DFT results

When the reaction O-H* + SnBr4 → O-SnBr3* + HBr (first ligand exchange) on α-cristobalite SiO2(101) with 4.9 single silanols per nm² (1.63 nm² cell) is calculated with r2SCAN+rVV10, the product bond length r(Sn–O) for the newly formed bond is 1.95 angstrom.